Computed values

## polar orthorhombic (Pca21) HfO<sub>2</sub> with Gd on 6.25% of the cation sites and compensating vacancies on 1.56% of the O sites, film constrained in plane to the (001) net of the polar phase, biaxially strained by +2%, own lowest-energy orientation, alloy modeled by one Hf<sub>30</sub>Gd<sub>2</sub>O<sub>63</sub> SQS
r2SCAN+rVV10 results
effective number of nearest neighbors of Gd: 6.4
mean bond distance of Gd to its bonded neighbours: 2.303 Å
effective number of nearest neighbors of Hf: 6.5
mean bond distance of Hf to its bonded neighbours: 2.135 Å
effective number of nearest neighbors of O: 3.3
mean bond distance of O to its bonded neighbours: 2.141 Å